First-principles data

rutile GeO2, vanadium substitutional on Ge, charge -1, spin 1, about D2h symmetry, nucleus: Ge with 6 O at 1.84 to 1.92 Å, 3.44 Å from the atom with the most spin, mean of 4 alike
functional: PBEsol on HSE06 geometries
remark: the isotropic part lacks core polarization
isotropic ⁷³Ge hyperfine constant: -9.00 MHz
⁷³Ge anisotropic hf coupling A_aniso (A∥ = A_iso + 2A_aniso): -0.16 MHz

diamond-cubic Ge, substitutional Hg, at the measured lattice, charge 0, spin 1, about C3v symmetry, nucleus: Ge with 4 Ge at 2.42 to 2.45 Å, 4.1 Å from the atom with the most spin, mean of 3 alike
functional: r²SCAN on HSE06 geometries
remark: the ground state is unsure; probably depends on the cell's size; sensitive to the k-mesh; the isotropic part lacks core polarization
isotropic ⁷³Ge hyperfine constant: 0.33 MHz
⁷³Ge anisotropic hf coupling A_aniso (A∥ = A_iso + 2A_aniso): -0.23 MHz

zinc-blende SiGe [F-43m], S on Si's site, an ordered alloy, charge +1, spin 1/2, about Td symmetry, nucleus: Ge with 4 Si at 2.40 to 2.41 Å, 3.83 Å from the atom with the most spin, mean of 12 alike
functional: DD-PBE0 on HSE06 geometries
remark: the isotropic part lacks core polarization
isotropic ⁷³Ge hyperfine constant: -7.55 MHz
⁷³Ge anisotropic hf coupling A_aniso (A∥ = A_iso + 2A_aniso): -0.32 MHz